r2SCAN gives tetragonal Co5Fe3 (P4/mmm) a density of 8.49 g/cm³, an energy above competing phases of 8 meV/atom, a cohesive energy of 4.86 eV/atom and a states at Fermi level of 0.57 per eV per atom.

r²SCAN+rVV10 predicts that rhombohedral Bi2Pb4S7 (R-3m) has a formation energy of -0.57 eV per atom.

the study of a defect in DD-RSH-CAM (with r²SCAN's lattice and size correction) predicts that interstitial Ca in Sr6Si2O (P21/c) has a defect's donor level by DD-RSH-CAM, below the conduction-band bottom of 0.03 eV and a defect's deepest level by DD-RSH-CAM, from the nearer band edge of 0.03 eV.

r2SCAN predicts that monoclinic Ga3IrHo2 (Cm) has a shear modulus of 47 GPa and a Young's modulus of 122 GPa.

r²SCAN+rVV10 gives triclinic H14SiC4N2F6 (P-1) a formation energy of -1.13 eV per atom.

r2SCAN gives Ca12CrV7O32 (P1) a formation energy of -3.04 eV per atom.

r2SCAN gives orthorhombic Sc4GeTe3 (010) (Cmmm) a surface energy of 0.53 J/m².

r2SCAN predicts that CsPaO3 (Pm-3m) has a density of 7.87 g/cm³, an energy above competing phases of 5 meV/atom and a cohesive energy of 6.41 eV/atom.

r²SCAN+rVV10 gives hexagonal antiperovskite Ba3SbN a bulk modulus of 31 GPa.

r2SCAN gives orthorhombic Sn4PdCa23O32 (110) (Cmmm) a surface energy of 0.79 J/m².

r2SCAN predicts that LiBiBr4 (C2/m) has a volume of 31.8 Å³ per atom.

HSE06 predicts that orthorhombic AlSbSe3 (Cmc21) has a calculated least direct gap of 2.15 eV.